Computed values

PBEsol predicts that BeCd₃SeTe₃ in Amm2 has an electron effective mass of 0.09 m_e.
r2SCAN gives Al3BN2P2 in P-4m2 (remark: doubtful) an electron effective mass of 0.37 m_e.
optB88-vdW gives Li2HOCl in P4mm an electron effective mass of 0.49 m_e.
TASK gives Zn₃Mg₃Se₅Te in P3m1 an electron effective mass of 0.21 m_e.